Computed values

rock-salt SnTe (Fm-3m), Br substituting for Te, 1 in 16 / PBE (remark: doubtful: it includes the strain energy of another functional's geometry) / substitution energy: 0.04 eV
triclinic Al<sub>6</sub>PAs<sub>3</sub>Sb<sub>2</sub> (P1), Se<sub>As</sub> (site 3 of 3), 1 in 9 / SevenNet-l3i5 (machine-learned potential) / substitution energy: -0.19 eV
monoclinic SnGe<sub>2</sub>O<sub>6</sub> (C2/c), Sb<sub>Sn</sub>, 1 in 4 / PET-OMat-S+D3(BJ) (machine-learned potential) / substitution energy: 1.55 eV
Ge3Si (P63mc), Sb substituting for Si, 1 in 8 / PBEsol / substitution energy: 0.68 eV
rhombohedral Hf<sub>2</sub>W<sub>2</sub>C<sub>3</sub> (R-3m), Cl<sub>C</sub> (next to 3 Hf and 3 W), 1 in 12 / MACE-MPA-0 (machine-learned potential) / substitution energy: 2.45 eV
LiNbO3-type LiTaO<sub>3</sub>, Ti<sub>Ta</sub>, 1 in 8 / LDA (remark: doubtful: it includes the strain energy of another functional's geometry) / substitution energy: 2.48 eV
cubic Laves phase ScNi<sub>2</sub>, Ti<sub>Sc</sub>, 1 in 8 / PET-OMat-S (machine-learned potential) / substitution energy: 0.56 eV
trigonal YScInN<sub>3</sub> (P3m1), Pb<sub>In</sub>, 1 in 4 / LDA (remark: doubtful: it includes the strain energy of another functional's geometry) / substitution energy: 2.42 eV
monoclinic TaSnS<sub>3</sub>Se (Pm), Ga<sub>Sn</sub>, 1 in 4 / r²SCAN+D3(BJ) / substitution energy: -0.33 eV
InS (P63/mmc), Cd substituting for In, 1 in 16 / MACE-MPA-0 (machine-learned potential) (remark: doubtful: it includes the strain energy of another functional's geometry) / substitution energy: 0.74 eV
orthorhombic Li<sub>4</sub>GeO<sub>4</sub> (Cmcm), Sb<sub>Ge</sub>, 1 in 4 / PBE (remark: doubtful: it includes the strain energy of another functional's geometry) / substitution energy: 2.50 eV
1T-TiS2 (P-3m1), Ta substituting for Ti, 1 in 9 / PBE+D3(BJ) / substitution energy: 0.61 eV
RhIr3O8 (Cmmm), In substituting for Ir (site 2 of 2), 1 in 6 / PBE (remark: doubtful: it includes the strain energy of another functional's geometry) / substitution energy: -0.71 eV
zircon-type BTaO<sub>4</sub>, Cd<sub>B</sub>, 1 in 6 / PBE (remark: doubtful: it includes the strain energy of another functional's geometry) / substitution energy: 9.33 eV
hexagonal MgAu<sub>2</sub>Al (P6<sub>3</sub>/mmc), Sn<sub>Al</sub>, 1 in 8 / PBEsol (remark: doubtful: it includes the strain energy of another functional's geometry) / substitution energy: 0.84 eV
tetragonal Mg<sub>2</sub>Al<sub>5</sub> (I4/mmm), Cd<sub>Mg</sub>, 1 in 10 / MACE-MPA-0 (machine-learned potential) / substitution energy: 0.18 eV
monoclinic Ge<sub>2</sub>SiN<sub>4</sub> (Pm), Al<sub>Ge</sub> (site 2 of 4), 1 in 8 / PBEsol+D3(BJ) (remark: doubtful: it includes the strain energy of another functional's geometry) / substitution energy: -0.83 eV
orthorhombic ZnSiN<sub>2</sub> (Pna2<sub>1</sub>), B<sub>Si</sub>, 1 in 8 / PET-OMat-S (machine-learned potential) / substitution energy: 2.24 eV
orthorhombic Ag<sub>5</sub>PS<sub>4</sub>Cl<sub>2</sub> (Amm2), Sb<sub>S</sub> (4-fold site), 1 in 12 / r²SCAN (remark: doubtful: it includes the strain energy of another functional's geometry) / substitution energy: 1.72 eV
Na3BiO4 (P2/c), Li substituting for Na (site 3 of 3), 1 in 12 / PBEsol / substitution energy: -0.30 eV
15R-ZnS (R3m), Se<sub>S</sub> (site 4 of 5), 1 in 20 / r²SCAN+rVV10 (remark: doubtful: it includes the strain energy of another functional's geometry) / substitution energy: 0.49 eV
GaInN2 (P3m1), Zn substituting for In, 1 in 9 / MACE-MPA-0 (machine-learned potential) / substitution energy: -0.05 eV
rhombohedral Ca3SiO5 (R3m), As substituting for O (site 1 of 9), 1 in 15 / r²SCAN (remark: doubtful: it includes the strain energy of another functional's geometry) / substitution energy: 7.60 eV
tetragonal Zr<sub>2</sub>Ge<sub>2</sub>PCl (P4mm), Se<sub>P</sub>, 1 in 4 / AM05 (remark: doubtful: it includes the strain energy of another functional's geometry) / substitution energy: -0.58 eV
SnCoO2 (R-3m), In substituting for Sn, 1 in 7 / PET-OMAD-S (machine-learned potential) / substitution energy: -0.16 eV
triclinic SbI<sub>3</sub>Cl<sub>8</sub> (P-1), O<sub>Cl</sub> (site 2 of 4), 1 in 24 / r²SCAN+D3(BJ) (remark: doubtful) / substitution energy: 1.09 eV
TaSe<sub>2</sub>, P<sub>Se</sub> in a sheet, 1 in 24 / SevenNet-l3i5 (machine-learned potential) / substitution energy: 0.76 eV
monoclinic GaAl<sub>2</sub>N<sub>3</sub> (Cm), Ge<sub>Al</sub> (site 2 of 4), 1 in 8 / LDA (remark: doubtful: it includes the strain energy of another functional's geometry) / substitution energy: 4.61 eV
rhombohedral MgZn<sub>2</sub>S<sub>3</sub> (R3m), Al<sub>Zn</sub> (site 3 of 4), 1 in 16 / MACE-MPA-0 (machine-learned potential) / substitution energy: -0.46 eV
monoclinic Ti<sub>6</sub>C<sub>5</sub>N (C2/m), As<sub>C</sub> (site 1 of 3), 1 in 15 / SevenNet-0 (machine-learned potential) / substitution energy: 2.04 eV
α-Al<sub>2</sub>O<sub>3</sub> (R-3c), H<sub>O</sub>, 1 in 24 / PBE / substitution energy: 7.98 eV
RuCu3Al8 (C222), Zn substituting for Cu (site 2 of 3), 1 in 9 / PBEsol (remark: doubtful: it includes the strain energy of another functional's geometry) / substitution energy: 0.44 eV